DFT results

TiVCo₂ [P4/mmm, No. 123] was studied in DFT-r2SCAN, where its magnetisation equals 0.70 T and its spin polarisation at Fermi level equals 82 %. Within r2SCAN+U+rVV10, CsPb₂NiCl₈ [P1̄, No. 2] is found to have a magnetisation of 0.037 T and a spin polarisation at Fermi level of 67 %. BaCu₂CoSe₄ [Ama2, No. 40] was studied in DFT-r2SCAN, where its magnetisation equals 0.11 T and its spin polarisation at Fermi level equals 9 %. Sc₃Zn₃Al₂ [Cmcm, No. 63] was studied in DFT-r2SCAN, where its magnetisation equals 0.046 T and its spin polarisation at Fermi level equals 24 %. Within DFT-r2SCAN, Hf₂CoCu [P4/mmm, No. 123] is found to have a magnetisation of 0.080 T and a spin polarisation at Fermi level of -4 %. Within DFT-r2SCAN, Pd₅Pt₂Au [C2/m, No. 12] is found to have a magnetisation of 0.10 T and a spin polarisation at Fermi level of -10 %. Ce₃Cd₂As₆ [P1̄, No. 2] was studied in DFT-r2SCAN, where its magnetisation equals 0.13 T and its spin polarisation at Fermi level equals 49 %. Within r2SCAN+rVV10, Li₂NpBr₆ [P3̄1m, No. 162] is found to have a magnetisation of 0.14 T.